Simulation summary

compound; space group; lab value; theory; calculated band gap [eV]
magnesium tin sulfide (Mg₂SnS₄); Pnma, no. 62; band gap = 2.05 eV (orthorhombic, approximate); DFT-LDA; 1.82